Simulation summary

We ran vdW-DF2 on a neutral Ta vacancy (site 2 of 2) in Ta3SnS6 (P63/mcm) (40-atom cell, from the pure elements) (remark: doubtful: it includes the strain energy of another functional's geometry) and found that its defect formation energy is 3.5 eV.